Computed values

* triclinic RbCuAuBr₆ (space group P1): r²SCAN+U+rVV10 Cu spin moment magnitude (with SOC) 0.45 μ_B, total spin magnetic moment with spin-orbit coupling 0.99 μB per formula unit
* orthorhombic ScPt (space group Cmcm): r2SCAN ρλ along the worst axis 29.1 ×10⁻¹⁶ Ω m²
* triclinic C₄H₁₈N₂O₉P₂Zn (space group P-1): r²SCAN+rVV10 stiffness coefficient c45 1.6 GPa, stiffness coefficient c46 -0.4 GPa, stiffness coefficient c56 1.0 GPa
* trigonal LiMgPd₂Al₂ (space group P-3m1): r2SCAN palladium 4d occupation number per atom 9.4, centroid of the occupied Pd 4d PDOS (EF = 0) -3.86 eV, aluminum 3p occupation number per atom 2.5, centroid of the occupied Al 3p PDOS (EF = 0) -3.23 eV
* cubic Tl₄MnPu₃O₁₂ (space group Im-3m): r²SCAN+U ΔHf -2.0 eV/atom
* triclinic SrRuF₆ (space group P-1): HSE06 computed direct band gap 2.54 eV
* monoclinic Ca₅Ge₂N₆ (space group C2/m): r2SCAN ⟨q_Bader⟩(Ca) 1.48 e, ⟨q_Bader⟩(Ge) 1.81 e, ⟨q_Bader⟩(N) -1.84 e
* hexagonal Y₂PTe (space group P6₃/mmc): r²SCAN+rVV10 N(EF) with SOC 0.42 per eV per atom
* triclinic C₁₆H₁₆N₄O₃ (space group P-1): r²SCAN+rVV10 shifted to the HSE06 gap long-wavelength refractive index 1.93, electronic part of the relative permittivity (εel) 3.72, n(589 nm) 2.20, zero-frequency electronic birefringence Δn(0) 0.839, optical anisotropy Δn (589 nm) 1.377, direct absorption onset at α = 1 μm⁻¹ 2.67 eV
* tetragonal Ca₃CdS₄ (space group P4/mmm): r²SCAN shifted to the HSE06 gap computed E_onset − Eg 0.35 eV, direct absorption onset at α = 10 μm⁻¹ 3.99 eV, direct contribution to the absorption coefficient at 589 nm 0.00 per μm, theoretical maximum power conversion efficiency of a 0.5 μm thick solar cell from direct absorption 4.9 %
* Ba2RhPt4Sb3 (space group P-4m2): r2SCAN mean atomic volume 23 Å³ per atom
* triclinic C₁₃H₁₄Cl₂SiZr (space group P-1): r²SCAN+rVV10 Vzz(Zr) -2.77 ×10²¹ V/m², quadrupole asymmetry parameter for zirconium 0.97, magnitude of e²qQ/h at the Zr site 11.8 MHz, maximum zirconium nuclear quadrupole resonance (NQR) frequency 3.14 MHz, Vzz(Si) -2.30 ×10²¹ V/m², quadrupole asymmetry parameter for silicon 0.62
* triclinic Na(H₂SO₄)₃(HSO₄) (space group P1): r²SCAN+rVV10 bulk modulus B 21 GPa
* LaY2Pd2Al7 (space group R-3m): r2SCAN ρλ along the worst axis 28.0 ×10⁻¹⁶ Ω m²
* rhombohedral Tm₆TeO₁₂ (space group R-3): HSE06 (remark: 4f levels left out) computed E_gap 4.7 eV
* rhombohedral KRh(SeO₄)₂ (space group R-3): r2SCAN shortest Se–O distance 1.62 Å, shortest Rh–O distance 2.02 Å, shortest K–O distance 2.93 Å
* hexagonal TiNbCAs (space group P-6m2): r2SCAN centroid of the occupied As 4s PDOS (EF = 0) -11.45 eV, arsenic 4p occupation number per atom 3.6, centroid of the occupied As 4p PDOS (EF = 0) -3.55 eV
* LaYSc (space group P3m1): r2SCAN mean atomic volume 31 Å³ per atom
* PdTeSe (space group P21/m): r2SCAN ΔHf -0.3 eV/atom
* orthorhombic ZrTi₂NiIr₂Al₃ (space group Amm2): r2SCAN zirconium 4d occupation number per atom 3.1, centroid of the occupied Zr 4d PDOS (EF = 0) -2.83 eV, titanium 3d occupation number per atom 2.8, centroid of the occupied Ti 3d PDOS (EF = 0) -2.26 eV, nickel 3d occupation number per atom 8.9, centroid of the occupied Ni 3d PDOS (EF = 0) -2.35 eV
* Sr2RhPt (space group Amm2): r2SCAN stiffness coefficient c44 25.6 GPa, stiffness coefficient c55 19.3 GPa, stiffness coefficient c66 13.9 GPa
* monoclinic CsK₂TlI₄ (space group P2/m): r²SCAN+rVV10 mean atomic volume 46 Å³ per atom
* monoclinic Cs₃YU₂Te₆ (space group C2/m): r²SCAN+rVV10 tellurium 5s occupation number per atom 1.7, DOS-weighted average of E − E_VBM over occupied Te 5s states -11.27 eV, tellurium 5p occupation number per atom 4.7, DOS-weighted average of E − E_VBM over occupied Te 5p states -2.74 eV
* trigonal La₃Zn₃Ge₂SbO₁₄ (space group P321): r2SCAN theoretical density 5.83 g/cc
* orthorhombic SrPdSn₂ (space group Cmcm): r2SCAN unscreened Drude plasma energy 4.42 eV, smallest eigenvalue of the unscreened plasma frequency tensor 4.10 eV, lowest plasmon energy 12.32 eV, solar absorptance at zero transmittance 46 %, visible light transmittance of a 10 nm film 31 %, spectral width of the indefinite-permittivity range 0.00 eV
* monoclinic Y₆PTe₅ (space group C2/m): r²SCAN+rVV10 DOS at EF 0.48 per eV per atom
* trigonal NaBaAgH₄ (space group P3m1): r²SCAN with spin–orbit coupling energy separation of the spin-split valence bands 23 meV, conduction band spin-splitting energy 0.00 meV, conduction band spin splitting parameter αc 0.10 eV Å
* rhombohedral Sn₈Sb₃ (space group R-3m): r²SCAN+rVV10 absorption cross section per unit volume of a small sphere in water from 400 to 700 nm 4.9 μm²/μm³, absorption cross section per unit volume of a small sphere in water from 700 to 1350 nm 1.1 μm²/μm³
* ZrPtZn2 (space group Cmcm): r2SCAN Vzz(Zr) 7.21 ×10²¹ V/m², quadrupole asymmetry parameter for zirconium 0.56, magnitude of e²qQ/h at the Zr site 30.7 MHz, maximum zirconium nuclear quadrupole resonance (NQR) frequency 8.73 MHz, Vzz(Zn) 2.82 ×10²¹ V/m², quadrupole asymmetry parameter for zinc 0.73
* monoclinic BaNiFeF₇ (space group Cc): r²SCAN+U ⟨q_Bader⟩(Ba) 1.77 e, ⟨q_Bader⟩(Ni) 1.49 e, ⟨q_Bader⟩(Fe) 2.13 e, ⟨q_Bader⟩(F) -0.77 e
* BaLa14Y (space group Amm2): r2SCAN ωp 2.30 eV, Fermi velocity vF (rms) 2.77 ×10⁵ m/s, electrical resistivity times electron MFP 28.4 ×10⁻¹⁶ Ω m², min. plasma freq. 1.91 eV, Drude plasma energy (maximum over directions) 2.48 eV, electrical resistivity times electron mean free path (ρ·λ) for transport along the best axis 24.1 ×10⁻¹⁶ Ω m²
* Mg2Cu6As5 (space group I4/mmm): r2SCAN Im ε_inter at ħω = 0.5 eV 54, Im ε_inter at ħω = 0.75 eV 53, Im ε_inter at ħω = 1 eV 39, Im ε_inter at ħω = 1.25 eV 32, Im ε_inter at ħω = 1.5 eV 18, Im ε_inter at ħω = 2 eV 8.1